Simulation summary

## InP in F-43m, Be on In's site at the In core of the 90° Shockley partial, Burgers vector 1/6⟨112⟩, line along ⟨110⟩, glide plane (111), core structure: glide set, with the double-period reconstruction, one defect per 16.7 Å of line
r2SCAN results
dNN(Be) at the dislocation core, q = +1: 2.13 Å
Löwdin Q(Be), core site, charge state +1: 1.36 e
core-centre distance of the minimum-energy site, charge +1: 3.7 Å
ΔV/V (Voronoi) of its most favorable site in the clean core (q = +1): 8.8 %

## Cu in Fm-3m, Be on Cu's site at the top of the slip by 1/2[1-10] on (110)
r2SCAN results
nearest-neighbour distance of Be at the site closest to the fault plane: 2.224 Å
net atomic charge of Be from Bader analysis, far from the fault: 1.27 e
distance between Be and its closest neighboring atom, far from the fault: 2.489 Å
V_rel (far from the fault): -2.8 Å³

## an extra Be atom in amorphous Si3N4, charge +1, mean over cells' lowest sites
r2SCAN results
remark: this method missed its lab check; a learned potential made the glass; the guest binds to a flaw of the glass in some cells; charge or spin leaves the guest in some cells
distance from Be to its nearest neighbor: 1.64 Å

## interstitial Be in a-SiCN:H with 39 at.% H, charge +1, mean over cells' lowest sites
r2SCAN results
remark: this method missed its lab check; the glass is a bond-switching model; charge or spin leaves the guest in some cells
distance from Be to its nearest neighbor: 1.56 Å

## GaAs in F-43m, Be on Ga's site at the As core of the 30° Shockley partial, Burgers vector 1/6⟨112⟩, line along ⟨110⟩, glide plane (111), core structure: glide set, with its core atoms paired along the line, one defect per 16.0 Å of line
r2SCAN results
nearest-neighbour distance of Be in the bulk, charge state -1: 2.29 Å
Lowdin charge of Be, bulk defect in charge state -1: 1.36 e